[DFT (r2SCAN)] Ti3AlN (space group Pm-3m): energy released on reaction with solid magnesium = 0.00 eV per Mg atom, weight gain in the first step of magnesium uptake = 0.0 %
[r²SCAN+rVV10 with HSE06 band edges] AgInO2(01-12) [R-3m] deposited on ScAl3C3(10-14) [P6_3/mmc]: valence band offset ΔE_v (positive if lower in the substrate) = -1.41 eV, conduction band offset ΔE_c (positive if lower in the substrate) = -0.522 eV